First-principles data

When substitutional bismuth on the tellurium site (Bi_Te) (next to 3 Cd and 1 Zn) in ordered Cd0.75Zn0.25Se0.25Te0.75 (Pmm2) (site fraction 1/12) is calculated with DD-RSH-CAM, the calculated widest gap near the Fermi level is 0.591 eV, the net spin moment of the cell is 1 μB and the largest spin moment on one atom is 0.261 μB.
We ran r²SCAN+rVV10 on a neutral oxygen vacancy (V_O) (next to 1 Te) in Ba2La2NiTe2O12 (R-3) (38-atom simulation cell) and found that its net spin moment of the cell is 4 μB and its largest spin moment on one atom is 1.691 μB.
When the (11-20) surface of yttrium scandium nitride (YSc2N) (R-3m) (4.9 Å thick) is calculated with PBEsol, the surface energy is 1.46 J/m2.
We ran PET-OMat-S (machine-learned potential) on the (110) surface of Mg-Zr-Ni-Bi compound MgZrNi2Bi2 (I-42d) (10.9 Å thick) and found that its surface energy is 1.06 J/m2.
When AcLaTl2TeSe3 (Pm) is calculated with HSE06, the bulk modulus is 31 GPa.
We ran TPSSh on substitutional hafnium on the aluminum site (Hf_Al) in cubic AlN (F-43m) (3.7% Hf doping) and found that its calculated widest gap near the Fermi level is 3.702 eV and its calculated gap between filled and empty levels is 0.000 eV. As measured, undoped AlN (zinc blende, F-43m) has a band gap of 5.34 eV (indirect).
We ran r²SCAN on Fe2NiB2 (Immm) (remark: doubtful: it includes the strain energy of another functional's geometry) and found that its energy of mixing from Fe3B2 and Ni3B2 in the Immm structure is -35.12 meV/atom.
When fluorite-type PtIn2 is calculated with BLYP, the density of states within about 0.4 eV of the Fermi level is 0.431 states/eV per atom.
We ran r²SCAN on Pb5ZnS5Te (Cm) and found that its calculated widest gap near the Fermi level is 1.198 eV and its calculated gap between filled and empty levels is 1.198 eV.
When MgLaAg (P-62m) is calculated with r²SCAN, the density of states within about 0.4 eV of the Fermi level is 0.917 states/eV per atom.
We ran r²SCAN+SOC on the (11-20) surface of La-Zr-Zn compound La2Zr3Zn2 (R3m) (7.6 Å thick) and found that its density of states within about 0.2 eV of the Fermi level is 1.105 states/eV per atom.
We ran HSE06 on titanium vanadium germanide (TiVGe) (P4/nmm) and found that its calculated band gap is 0.00 eV.
When beryllium silver tin selenide (BeAg2SnSe4) (I-4) is calculated with PBEsol, the elastic Debye temperature is 209.3 K.
We ran PBEsol on gadolinium bismuth oxide (GdBiO3) (Cm) and found that its formation energy is -2.38 eV/atom.
When the (110) surface of V-Mo-Ir compound V4MoIr5 (P4/mmm) (5.8 Å thick) is calculated with r²SCAN+SOC, the density of states within about 0.2 eV of the Fermi level is 1.109 states/eV per atom.
We ran PBEsol on the (110) surface of In2S3 (Imm2) (11.2 Å film) and found that its electron affinity is 4.80 eV.
When the (11-20) surface of In5N2As2Sb (R3m) (8.0 Å thick) is calculated with HSE06, the calculated smallest direct gap is 0.487 eV.
When a neutral francium vacancy (V_Fr) in FrNbOBr4 (C2) (pure-element reservoirs, 35-atom supercell) is calculated with PBEsol, the formation energy is 4.22 eV.
We ran HSE06 on a neutral oxygen interstitial (O_i) in Sr2OTe (P4/nmm) (32-atom simulation cell) and found that its calculated widest gap near the Fermi level is 2.571 eV and its calculated gap between filled and empty levels is 2.571 eV.
When Ca substituting for Sr in SrNiCuGa (R3m) (1 in 8) is calculated with PBEsol, the density of states within about 0.4 eV of the Fermi level is 0.530 states/eV per atom.
When the (001) surface of Mn-Au-Ag compound MnAu2Ag6 (C2/m) (6.0 Å thick) is calculated with r²SCAN (remark: doubtful), the density of states within about 0.2 eV of the Fermi level is 0.412 states/eV per atom and the spin polarisation near the Fermi level is -16.56 %.
We ran SevenNet-0 (machine-learned potential) on a neutral strontium interstitial (Sr_i) in strontium ruthenium gallium oxide (Sr4RuGaO8) (Cmmm) (pure-element reservoirs, 28-atom supercell) (remark: not the ground state) and found that its formation energy is 0.69 eV.
When the (10-10) surface of Hf4In2BN (P-3m1) (5.8 Å thick) is calculated with r²SCAN, the surface energy is 2.11 J/m2.
When a (10-10) film of Sr3PdSn3Bi2 (about 14 Å thick (on the ordered crystal's own axes), with Ba for the outermost Sr) is calculated with HSE06, the density of states within about 0.2 eV of the Fermi level is 0.273 states/eV per atom.